We ran Stillinger-Weber (force field) on ordered Hg0.5Zn0.5S (Cm, monoclinic) and found that its bulk modulus B is 76 GPa.
When Nb2Mn3Ge (P63/mmc) is calculated with r²SCAN (remark: doubtful), the bulk modulus B is 132 GPa.
We ran PET-OMAD-S (machine-learned potential) on Nb10MoWSn4 (I-42m) and found that its bulk modulus B is 167 GPa.
We ran PBEsol on Ir2 O12 Y5 (C2/m, monoclinic) and found that its bulk modulus B is 161 GPa.
We ran PBEsol on Al2 Ge1 Mg1 N4 (I-42m, tetragonal) and found that its bulk modulus B is 180 GPa.
We ran PBEsol on Rh2NiGe (Fm-3m) and found that its bulk modulus B is 240 GPa.
We ran PBEsol on Ni6 Sc1 Si6 (P6/mmm, hexagonal) and found that its bulk modulus B is 189 GPa.
We ran PET-OMat-S (machine-learned potential) on As1 Cd6 K3 P5 Rb3 (P31m, trigonal) and found that its bulk modulus B is 27 GPa.
We ran LDA on Br1 F1 Rb1 (I4/mmm, tetragonal) and found that its bulk modulus B is 31 GPa.
We ran PBEsol on Bi1 Co1 Cu1 In1 (Pmc2_1, orthorhombic) and found that its bulk modulus B is 91 GPa.
When Cu1 Pd2 Pt6 (P-6m2, hexagonal) is calculated with PBEsol, the bulk modulus B is 250 GPa.
We ran r²SCAN on B3 C1 Sc4 Ta2 (P1, triclinic) and found that its bulk modulus B is 113 GPa.
When La5PAs4 (Immm) is calculated with PET-OMat-S (machine-learned potential), the bulk modulus B is 64 GPa.
When In3 La1 Y2 (P4/mmm, tetragonal) is calculated with PBEsol, the bulk modulus B is 61 GPa.
We ran r²SCAN on Ag1 Au1 Ba4 N2 Rh2 (I4/mmm, tetragonal) and found that its bulk modulus B is 63 GPa.
When Ca4 Mg1 S5 (Immm, orthorhombic) is calculated with PBEsol, the bulk modulus B is 64 GPa.